Ir2NiAu2 [R-3m]
functional: HSE06
density of states N(E) averaged over approximately EF ± 0.2 eV: 0.481 states/eV per atom
spin polarization ratio near the Fermi energy: -7.86 %
largest local magnetic moment (spin contribution): 1.221 Bohr magnetons

Ca₂InSbO₆ [C2/m, monoclinic], ε_biax = +0.8% in the (100) plane
functional: r2SCAN+D3(BJ)-ATM
average high-frequency dielectric constant: 3.888
directionally averaged long-wavelength refractive index: 1.972

LuSc₂F₉ [R-3, rhombohedral]
functional: HSE06
remark: doubtful: it includes the strain energy of another functional's geometry
ΔH_mix relative to LuF₃ (P-3m1) and ScF₃ (P-3m1): 3.405 meV per atom

CaTl₂I₄ [C2/m, monoclinic], under uniaxial strain of -1.2% in the [010] direction
functional: PBEsol
static relative permittivity: 12.0

ordered Ba₀.₅Sr₀.₅Te [R3m, rhombohedral]
functional: LDA
hole effective mass (harmonic mean over directions): 0.340 m_e

ZnHfF₆ [R-3, rhombohedral]
functional: PBEsol
remark: without LO-TO splitting
highest phonon wavenumber at q = 0 (without LO–TO splitting): 660 cm⁻¹

L12 Fe₃Ge, under uniaxial strain of -1% in the [111] direction
functional: r2SCAN
remark: without LO-TO splitting
highest phonon wavenumber at q = 0 (without LO–TO splitting): 302 cm⁻¹

La2Ag2O5 [C2/m], -1.5% biaxial strain in the (100) plane
functional: r2SCAN
length of lattice vector a: 13.24 Å
lattice constant b: 4.188 Å
cell length c: 5.149 Å
D_calc: 7.073 g/cm^3
mean nearest-neighbour distance: 2.157 Å
shortest La–neighbor distance in the first coordination shell: 2.396 Å